crystal & case & method & remark & E$_{B}$ (bound if positive) relative to 2 separate interstitial H atoms at 6.0 Å in a-InGaZnO$_{4}$, for E$_{F}$ = E$_{midgap}$(a-InGaZnO$_{4}$) [eV] & dissociation energy into 2 separate interstitial H atoms 6.0 Å into amorphous InGaZnO$_{4}$ (positive if bound), Fermi level at the conduction band minimum of amorphous InGaZnO$_{4}$ [eV] \\
\hline
V_Ga–2H near the a-SiO$_{2}$/a-InGaZnO$_{4}$ interface & 2.6 angstroms inside the InGaZnO$_{4}$ (amorphous) from interface 1 & DFT-HSE06 & one site in one model; includes a wider rearrangement of the stack; not checked against measurements & 1.23 & 1.93 \\